DFT results

Task: estimate the r2SCAN result for a neutral interstitial N atom (Nᵢ) in orthorhombic Sr₂Au₃CuGa₄ [No. 21] (30-atom host supercell).
Answer: D(E) averaged from about 0.4 eV below to about 0.4 eV above EF 0.377 states/eV per atom

Q: What does rev-vdW-DF2 give for rhombohedral CaSn₂ [No. 166]?
A: The D(E) averaged from about 0.4 eV below to about 0.4 eV above EF is 0.191 states/eV per atom.

Q: What does HSE06 give for Cr substituting for Mn in MnNi3S4 [P-43m] (1 in 4)?
A: The D(E) averaged from about 0.4 eV below to about 0.4 eV above EF is 0.486 states/eV per atom.

Q: What does LDA give for a neutral W vacancy defect (Vac_W) in cubic SrW₄O₁₂ [No. 229] (34-atom host supercell)?
A: The D(E) averaged from about 0.4 eV below to about 0.4 eV above EF is 0.359 states/eV per atom.